* the reactant complex of the gas-phase oxidative addition Ru(PF3)4 + HCl → RuHCl(PF3)4, singlet: ωB97X-D3(BJ) length of the Cl–H bond that is cleaved in the reaction 1.29 angstrom, Mayer bond order for the chlorine–hydrogen bond that undergoes cleavage in the reaction 0.94, Ru–Cl separation for the bond created by the reaction 2.58 angstrom, Ru–Cl Mayer BO (bond made in the reaction) 0.43, Ru–H separation for the bond created by the reaction 3.13 angstrom, Ru–H Mayer BO (bond made in the reaction) 0.00